Task: estimate the ωB97X-D3(BJ) result for gaseous Y(OEt)3⁻ (doublet, anion of: triethoxoyttrium).
Answer: q_Hirshfeld(Y) 0.27 e, Hirshfeld charge on each OC2H5 ligand -0.43 e, spin population (Hirshfeld) of the yttrium atom 0.92 and Hirshfeld spin population on each ethoxo ligand 0.03